When GaSb (I-4m2) is calculated with DFT-LDA, the near-Fermi-level density of states (DOS, window half-width ≈ 0.2 eV) is 0.385 states/eV per atom and the average vF is 12.12 10⁵ m/s.

We ran EAM (force field) on Mo3Co3Cu (#160) and found that its VRH shear modulus G is 32.02 GPa, its E_VRH is 88.71 GPa, its elastic stiffness coefficient c11 is 189.9 GPa, its elastic stiffness coefficient c12 is 94.67 GPa, its elastic stiffness coefficient c13 is 86.26 GPa and its elastic stiffness coefficient c33 is 250.9 GPa.

We ran CHGNet 0.3.0+D3(BJ) (machine-learned potential) on Bi3NbO7 (#20) (+0.8% biaxial strain in the (010) plane) and found that its elastic strain energy is 0.774 meV atom⁻¹ and its mean in-plane stress (negative in compression) is 1.020 GPa.

When Ga2AlP3 (#8) (+2% biaxial strain in the (010) plane) is calculated with mBJ, the conduction-band effective mass is 0.33 m₀.